| Compound | Space group | Case | lab value | Method | Remark | Result |
|---|---|---|---|---|---|---|
| tetragonal Ta4ZrC4 | #87 | - | - | PET-MAD-S 1.6 (machine-learned potential) | - | GH 119.0 GPa; Young's modulus E in the Hill approximation 304.6 GPa; elastic constant C11 440.8 GPa; elastic constant C12 135.8 GPa; elastic constant C13 101.7 GPa; elastic constant C33 516.4 GPa |
| rhombohedral MgCd3TeSe3 | #160 | - | - | MACE-MPA-0 (machine-learned potential) | - | GH 13.79 GPa; Young's modulus E in the Hill approximation 36.95 GPa; elastic constant C11 62.04 GPa; elastic constant C12 29.73 GPa; elastic constant C13 24.58 GPa; elastic constant C33 64.29 GPa |
| Cr3Ti4 | I4/mmm | - | - | PET-OMat-S (machine-learned potential) | - | GH 21.35 GPa; Young's modulus E in the Hill approximation 60.70 GPa; elastic constant C11 218.5 GPa; elastic constant C12 93.94 GPa; elastic constant C13 95.02 GPa; elastic constant C33 167.8 GPa |
| orthorhombic TiPdSi | #62 | - | - | HSE06 | - | GH 98.39 GPa; Young's modulus E in the Hill approximation 250.3 GPa; Poisson's ratio (Hill) 0.272; aggregate compressional wave velocity VP 6.734 km s⁻¹; polycrystalline transverse sound velocity 3.768 km s⁻¹; Debye temperature from elastic constants 511.3 K |
| Hg7S5SeTe | R3m | - | - | PET-OMat-S (machine-learned potential) | - | GH 14.50 GPa; Young's modulus E in the Hill approximation 39.18 GPa; elastic constant C11 62.55 GPa; elastic constant C12 35.67 GPa; elastic constant C13 30.55 GPa; elastic constant C33 77.47 GPa |
| monoclinic IrRu4Ni3 | #10 | - | - | MACE-MPA-0 (machine-learned potential) | - | GH 140.3 GPa; Young's modulus E in the Hill approximation 358.8 GPa; Poisson's ratio (Hill) 0.279; aggregate compressional wave velocity VP 6.095 km s⁻¹; polycrystalline transverse sound velocity 3.376 km s⁻¹; Debye temperature from elastic constants 475.8 K |
| CO2 | P42/mnm | at 4 GPa | CO2 (solid, Pa-3) at ambient pressure: Young's modulus 13.12 GPa (80 K) | optB88-vdW | - | GH 10.95 GPa; Young's modulus E in the Hill approximation 29.63 GPa; elastic constant C11 37.70 GPa; elastic constant C12 33.63 GPa; elastic constant C13 28.10 GPa |
| rhombohedral B2AsBi | #160 | - | - | r2SCAN | - | GH 87.80 GPa; Young's modulus E in the Hill approximation 204.9 GPa; elastic constant C11 224.7 GPa; elastic constant C12 43.22 GPa; elastic constant C13 32.85 GPa |
| rhombohedral Sc2MoS | #166 | - | - | r2SCAN | doubtful: the cell is unstable against strain in DFT | GH 26.71 GPa; Young's modulus E in the Hill approximation 73.69 GPa; elastic constant C11 148.7 GPa; elastic constant C12 91.27 GPa; elastic constant C13 62.74 GPa; elastic constant C33 186.8 GPa |
| Pd2NiSn | P4/nmm | - | - | PET-OMat-S (machine-learned potential) | - | GH 41.88 GPa; Young's modulus E in the Hill approximation 115.0 GPa; elastic constant C11 200.4 GPa; elastic constant C12 114.7 GPa; elastic constant C13 137.7 GPa; elastic constant C33 176.4 GPa |
| antiperovskite Sc3TlC | - | - | - | PBEsol | - | GH 88.87 GPa; Young's modulus E in the Hill approximation 208.6 GPa; elastic constant C11 235.3 GPa; elastic constant C12 42.10 GPa; elastic constant C44 84.06 GPa; Poisson's ratio (Hill) 0.174 |
| trigonal CaMgAg2Al2 | #164 | - | - | SevenNet-0 (machine-learned potential) | doubtful: it relaxed to a cell whose proportions differ from the given one's by over 8% | GH 16.50 GPa; Young's modulus E in the Hill approximation 44.51 GPa; elastic constant C11 102.3 GPa; elastic constant C12 54.31 GPa; elastic constant C13 39.67 GPa; elastic constant C33 41.17 GPa |
| hexagonal GdF3 | #176 | - | - | PET-OMat-S+D3(BJ) (machine-learned potential) | - | GH 26.84 GPa; Young's modulus E in the Hill approximation 70.31 GPa; elastic constant C11 75.81 GPa; elastic constant C12 52.17 GPa; elastic constant C13 39.82 GPa; elastic constant C33 155.0 GPa |
| 1T-HfSe2 | #164 | - | - | optB88-vdW | - | GH 22.82 GPa; Young's modulus E in the Hill approximation 56.21 GPa; elastic constant C11 119.4 GPa; elastic constant C12 24.86 GPa; elastic constant C13 9.91 GPa |
| triclinic BeAg2GeTe3S | #1 | - | - | MACE-MPA-0 (machine-learned potential) | - | GH 14.47 GPa; Young's modulus E in the Hill approximation 39.03 GPa; Poisson's ratio (Hill) 0.349; aggregate compressional wave velocity VP 3.364 km s⁻¹; polycrystalline transverse sound velocity 1.620 km s⁻¹; Debye temperature from elastic constants 181.1 K |
| orthorhombic Ca2GeAs2 | #36 | - | - | PET-OMat-S (machine-learned potential) | - | GH 18.41 GPa; Young's modulus E in the Hill approximation 48.47 GPa; Poisson's ratio (Hill) 0.317; aggregate compressional wave velocity VP 4.114 km s⁻¹; polycrystalline transverse sound velocity 2.131 km s⁻¹; Debye temperature from elastic constants 243.6 K |